Calculated properties

benzotriazole adsorbed on bare Co(0001), coverage 1.19 per nm², intact
functional: r2SCAN+rVV10
shortest C_ads–Co_surf bond distance: 2.02 Å
shortest N_ads–Co_surf bond distance: 2.08 Å
largest change in d(N–N) from the free to the adsorbed molecule: 0.069 Å
largest change in d(C–C) from the free to the adsorbed molecule: 0.061 Å
largest C-H bond length change upon adsorption: 0.014 Å

CH3NHCH2 on the Al/Co-terminated (110) surface of CoAl
functional: rev-vdW-DF2
smallest bond length between C of the adsorbate and Co of the surface: 2.03 Å
smallest bond length between C of the adsorbate and Al of the surface: 2.44 Å
smallest bond length between H of the adsorbate and Co of the surface: 1.73 Å
smallest bond length between N of the adsorbate and Al of the surface: 2.03 Å
longest carbon-hydrogen bond length in the adsorbate: 1.18 Å
longest carbon-nitrogen bond length in the adsorbate: 1.50 Å